According to DFT-r2SCAN, ZrCo6Ge3Si3 in P-6m2 (under 6 GPa) has an electronic density of states near the Fermi level (within about 0.4 eV) of 0.541 states/eV per atom.
According to DFT-PBEsol, La2OSe2 in P2_1/c (+0.8% (001) biaxial strain) has an atomic volume of 24 Å³/atom.
At the MACE-MPA-0 (machine-learned potential) level, Ca2CuO2Cl2 in I4/mmm (+2.4% shear strain between [110] and [001]) shows a strain energy of 0.700 meV atom⁻¹ and a shear stress component of 0.552 GPa.
At the DFT-PBE level, the Ti-Co-Al compound TiCo2Al in P4/mmm shows a magnetic moment per atom of 0.3 Bohr magnetons per atom. In experiments on TiCo2Al (L2_1, Fm-3m), the saturation moment per atom is 0.177 μB.
At the DFT-PBEsol level, vanadium chromium silicide (VCr3Si4) in R3 shows a lattice parameter a of 6.461 Å, a cell parameter along the c axis of 7.992 Å, a crystallographic density Dx of 5.504 g/cc, a mean nearest-neighbour distance of 2.308 Å, a shortest Si nearest-neighbour distance of 2.285 Å and a longest Si–neighbour distance in the first coordination sphere of 2.867 Å.
According to DFT (LDA), 2H-Si0.5Ge0.5 (+3.6% (0001) biaxial strain) has a strain energy of 33.24 meV atom⁻¹ and an avg. in-plane stress (+ = tension) of 6.650 GPa.
According to bond-order (force field), Cd2SeTe in R3m (+1% biaxial strain in the (0001) plane) has an atomic volume of 31 Å³/atom.
According to DFT (LDA), bismuth fluoride (BiF3) in P6_3/mmc has a calculated lowest direct bandgap of 4.953 eV.
At the r2SCAN+rVV10 level, cadmium tin sulfide (CdSnS2) in R3m (ε_[1-100] = +0.75%, uniaxial) shows an atomic volume of 27 Å³/atom.
According to DFT-PBEsol, cubic WO3 (ε_[001] = +1%, uniaxial) has a calculated lowest direct bandgap of 1.568 eV. Measurements on unstrained WO3 (P21/c) find a smallest direct gap of 3.5 eV (direct optical gap, photoelectrochemical).
According to rev-vdW-DF2, a free-standing 2D crystal of ordered Sn0.5Ge0.5Se has a lattice parameter a of 4.055 Å, a cell parameter along the b axis of 4.433 Å, a mean nearest-neighbour distance of 2.630 Å, a thickness between the outermost atoms of 8.434 Å, a shortest Sn nearest-neighbour distance of 2.756 Å and a longest Sn–neighbour distance in the first coordination sphere of 2.808 Å.
At the HSEsol level, MoV3O8 in C2/m shows a magnetic moment per atom of 0.4 Bohr magnetons per atom.
At the optB88-vdW level, SiC in R-3m shows a polycrystalline shear modulus in the Voigt-Reuss-Hill approximation of 168.2 GPa, an isotropic Young's modulus in the Voigt–Reuss–Hill (VRH) scheme of 388.9 GPa, a C11 of 464.4 GPa, a C12 of 69.02 GPa and a C13 of 37.47 GPa. When SiC (phase not stated) is measured, the shear modulus is 169 GPa (296 K, listed among synthetic fibers). When SiC (α (6H), P63mc) is measured, the Young's modulus is 450 GPa.
According to MACE-MPA-0 (machine-learned potential), indium manganese fluoride (InMnF4) in P-43m has an atomic volume of 19 Å³/atom.
According to DFT-PBEsol, the Cu-Ag-In compound Cu2AgIn in F-43m has an electronic density of states near the Fermi level (within about 0.2 eV) of 0.265 states/eV per atom, a mean magnitude of the group velocity on the Fermi surface of 12.89 10⁵ m/s, a C11 of 115.6 GPa, a C12 of 122.8 GPa and a C44 of 46.94 GPa.
At the PBE+D3 level, MgZn3S2Se2 in P3m1 (remark: without LO-TO splitting) shows an ω_max(Γ) of 391 cm^-1.
According to DFT-PBEsol, ZrNbTi2O8 in C222 has a maximum local spin moment of 0.121 μ_B.
According to DFT-PBE, In4Al3P3As4 in R3m (-1% (0001) biaxial strain) (remark: doubtful: the gap is so narrow that the bands may be inverted) has a me* of 0.04 m₀.
At the DFT-PBE level, a free-standing 2D crystal of molybdenum oxide (MoO2) (under an in-plane biaxial strain of +4%) shows an EA of 6.2 eV.
According to DFT-r2SCAN, Ga3AsSb2 in P3m1 (+1% (0001) biaxial strain) has a strain energy of 2.073 meV atom⁻¹ and an avg. in-plane stress (+ = tension) of 1.285 GPa.
According to PET-OMAD-S (machine-learned potential), the Nb-W-Zn compound Nb3W3Zn4 in Amm2 (remark: without LO-TO splitting) has an ω_max(Γ) of 338 cm^-1.
According to DFT-r2SCAN, Zn3CdS2SeTe in Cm (+1% (001) biaxial strain) has a lattice parameter a of 13.52 Å, a cell parameter along the b axis of 8.203 Å, a cell parameter along the c axis of 9.711 Å, a crystallographic density Dx of 4.970 g/cc, a mean nearest-neighbour distance of 2.436 Å and a shortest Te nearest-neighbour distance of 2.585 Å.
According to rev-vdW-DF2, ZnGeO2 in P4mm (remark: doubtful: the cell is unstable against strain in DFT) has a C11 of 70.10 GPa, a C12 of 92.17 GPa, a C13 of 11.11 GPa, a C33 of 17.21 GPa and a C44 of -8.62 GPa.
According to AM05, α-AlF3 in R-3c has a C33 of 159.8 GPa.